Calculated properties

monoclinic HfO2 (space group P21/c, No. 14), Ta on the Hf site, charge -1, spin 1, about C1 symmetry, nucleus: Hf with 7 O at 2.06 to 2.24 Å, 4.04 Å from the atom with the most spin by DFT-HSE06 (remark: hardly checked against measurements for such a metal; the isotropic part lacks core polarization) => principal ¹⁷⁷Hf hyperfine value (smallest in size) 3.36 MHz, principal ¹⁷⁷Hf hyperfine value (middle in size) 3.49 MHz, principal ¹⁷⁷Hf hyperfine value (largest in size) 4.38 MHz